Simulation summary

According to r2SCAN+rVV10, yttrium sesquichloride in C2/m has a magnetization M of 0.0 μB per atom.

According to PBE, VSO3 in Pnma has a magnetization M of 0.0 μB per atom.

According to HSEsol, Ba2HgSe2 in P4/nmm has a magnetization M of 0.0 μB per atom.

According to r2SCAN+rVV10, K2Cu(SO4)2·2H2O in P2_1/c (remark: the magnetic order is undecided) has a magnetization M of 0.1 μB per atom.